Compound & System & Method & Remark & Transition level above valence band (+1/-1) [eV] \\
\hline
single N-for-O substitution in an amorphous oxide with cation composition In:Ga:Zn = 10:1:1 & 4-fold O site, pre-defect In–O distances 2.11/2.18/2.20/2.44 Å & r²SCAN & a learned potential made the glass; not checked against measurements, and a related check on crystals missed; one site in one model & 0.90 \\